DFT results

The (0 1 0) facet of monoclinic MgBi2O4 (C2/m) (thickness t = 5.0 Å) was studied in r²SCAN, where its IP equals 5.17 eV.
Within r²SCAN, a neutral Te-on-S antisite (next to 1 Sn and 2 Te) in a sheet of SnTeS4 (36-atom cell) (remark: doubtful) is found to have an IP of 6.11 eV.
A thin (001)-oriented layer of MgAs2 (roughly 8 Å in thickness, outermost As sites occupied by P) was studied in LDA, where its IP equals 4.74 eV.
The (11-20) facet of trigonal HgZn3S3Te (P3m1) (thickness t = 8.0 Å) was studied in HSE06, where its IP equals 6.01 eV.
The (010) surface of MgCdHgTe3 (Cm) (4.6 Å film) was studied in LDA, where its IP equals 5.61 eV.
Within HISS, a sheet of CrTe2I (C2/m) (2 layers) is found to have an IP of 5.81 eV.
Within HISS, the (1 1 0) facet of orthorhombic LaInOSe2 (Aem2) (thickness t = 10.6 Å) is found to have an IP of 6.37 eV.
Within LDA, a neutral Si vacancy (site 1 of 2) in a sheet of SiAs2 (48-atom cell) is found to have an IP of 4.95 eV.
The (1 1 0) facet of half-Heusler TiRhSb (F-43m) (thickness t = 10.7 Å) was studied in r2SCAN+D3(BJ)-ATM, where its IP equals 4.31 eV.
The (1 0 0) facet of tetragonal Li2RaSiS4 (I-42m) (thickness t = 13.2 Å) was studied in PBEsol, where its IP equals 5.91 eV.
Within LDA+SOC, a two-dimensional structure of trigonal RhTeBr (P3m1) (N = 2 layers) (remark: doubtful) is found to have an IP of 4.69 eV.
The (0 1 0) facet of monoclinic LiSeAsS (Cm) (thickness t = 13.2 Å) was studied in PBEsol, where its IP equals 5.19 eV.
The (001) surface of CsO4Br (I41/amd) (18.5 Å film) was studied in HSE06, where its IP equals 8.55 eV.
Within GAM, the (11-20) surface of InGaF6 (R-3) (12.9 Å film) is found to have an IP of 9.58 eV.
Within v2-sregTM, the (11-20) surface of HgAsP (R3m) (7.0 Å film) is found to have an IP of 4.84 eV.
The (10-10) surface of Rb2LiTiCl6 (P-3m1) (6.0 Å film) was studied in r²SCAN, where its IP equals 3.99 eV.